r2SCAN predicts that a (011̄4) slab of GaLa₆Te₅ (P3̄m1, trigonal) (remark: on (01−14), next to Ga and La) has a H₂ dissociated-state energy with the fragments next to each other (r2SCAN meta-GGA) of -1.32 eV.

r2SCAN gives a (21̄1̄4) slab of Ba₂₁OSe₆S₈F₁₂ (P31m, trigonal) (remark: on the first side of (2−1−14), next to Ba and O) a H₂ dissociated-state energy with the fragments next to each other (r2SCAN meta-GGA) of -0.76 eV.

r2SCAN gives a (001) slab of Sn₂GaSb (I4̄2d, tetragonal) (remark: on the GaSb side of (001), next to Ga and Sb) a H₂ dissociated-state energy with the fragments next to each other (r2SCAN meta-GGA) of 0.12 eV.

r2SCAN gives a (001) slab of MoW₂Te₄ (P1̄, triclinic) (remark: on (001), next to Mo, Te and W) a H₂ dissociated-state energy with the fragments next to each other (r2SCAN meta-GGA) of 0.67 eV.

r2SCAN gives a (010) slab of AcSi (Cmcm, orthorhombic) (remark: on (010), next to Ac) a H₂ dissociated-state energy with the fragments next to each other (r2SCAN meta-GGA) of -0.84 eV.

r2SCAN predicts that a (100) slab of AlY₃Br₃ (Pm3̄m, cubic) (remark: on the Y2AlBr side of (100), nearest to Al) has a H₂ dissociated-state energy with the fragments next to each other (r2SCAN meta-GGA) of -0.92 eV.

r2SCAN predicts that a (111) slab of RuErEuH₆ (F4̄3m, cubic) (remark: on the ErH3 side of (111), next to Er and Eu) has a H₂ dissociated-state energy with the fragments next to each other (r2SCAN meta-GGA) of 0.20 eV.

r2SCAN gives a (010) slab of NiBa₃O₄ (Cmcm, orthorhombic) (remark: on (010), next to Ba and O) a H₂ dissociated-state energy with the fragments next to each other (r2SCAN meta-GGA) of -0.05 eV.